Calculated properties

Task: estimate the transition-state theory on optB88-vdW//r²SCAN+rVV10 (no better than guessing on published processes) result for the initial uptake of trimethylaluminium after the inhibitor bis(dimethylamino)dimethylsilane (100 Pa; a full layer wherever it stays) on bare Cu(111) surface relative to amorphous SiO$_{2}$ with 4.1 OH nm⁻² (gas-phase precursor at a pressure of 10 Pa) (remark: r2SCAN+rVV10 missed its lab check on sticking probabilities; first steps on ideal surfaces, not a film's selectivity; one patch of a glass that a learned potential made; the limits are for a further step that takes 1 s or no time; the slab has a lower form; this approach missed its lab check on selectivity; uptake on Cu(111) may be too high; uptake on SiO2 is rough).
Answer: lower limit of log_10[R$_{uptake}$(Cu(111))/R$_{uptake}$(SiO$_{2}$)] at 150 °C -8.7, lower limit of log_10[R$_{uptake}$(Cu(111))/R$_{uptake}$(SiO$_{2}$)] at 250 °C -2.4, lower limit of log_10[R$_{uptake}$(Cu(111))/R$_{uptake}$(SiO$_{2}$)] at 350 °C -1.8, upper limit of log10(R_Cu(111)/R_SiO$_{2}$) for uptake at 150 °C 5.4, upper limit of log10(R_Cu(111)/R_SiO$_{2}$) for uptake at 250 °C 5.3 and upper limit of log10(R_Cu(111)/R_SiO$_{2}$) for uptake at 350 °C 5.0